First-principles data

Ga4Se5S in Cm by optB88-vdW (remark: doubtful: it includes the strain energy of another functional's geometry) -> formation energy -0.58 eV/atom
MnRuCoAl intermetallic in F-43m by RPA@PBEsol (remark: doubtful: it includes the strain energy of another functional's geometry) -> formation energy -0.30 eV/atom
Zn<sub>2</sub>BeS<sub>2</sub>Te in Imm2 by PET-MAD-S 1.6 (machine-learned potential) -> formation energy -0.83 eV/atom
magnesium lead tin sulfide Mg<sub>2</sub>PbSnS<sub>4</sub> in P2/m by rSCAN (remark: doubtful: it includes the strain energy of another functional's geometry) -> formation energy -1.05 eV/atom
HfZrMoCo intermetallic in P4mm by vdW-DF2 (remark: doubtful: it includes the strain energy of another functional's geometry) -> formation energy -0.19 eV/atom
Cd<sub>2</sub>ZnBeS<sub>2</sub>Se<sub>2</sub> in Pm by MS0 -> formation energy -0.74 eV/atom
K<sub>5</sub>ClI<sub>4</sub> in Immm by PET-MAD-S 1.6 (machine-learned potential) -> formation energy -1.91 eV/atom
InOsOCl<sub>4</sub> in C2/m by rVV10 -> formation energy -0.97 eV/atom
TaMoNiPt intermetallic in Pmmm by DFT-PBEsol -> formation energy -0.34 eV/atom
Al<sub>2</sub>Au<sub>2</sub>SeTe<sub>3</sub> in P3m1 by r2SCAN+rVV10 (remark: doubtful: it relaxed to a cell whose proportions differ from the given one's by over 8%) -> formation energy -0.17 eV/atom
Li<sub>3</sub>AsSe<sub>3</sub>S in Cm by DFT-PBEsol -> formation energy -0.72 eV/atom
calcium rhodium boride CaRh<sub>2</sub>B<sub>2</sub> in Fddd by DFT-HSE06 (remark: doubtful: it includes the strain energy of another functional's geometry) -> formation energy -0.74 eV/atom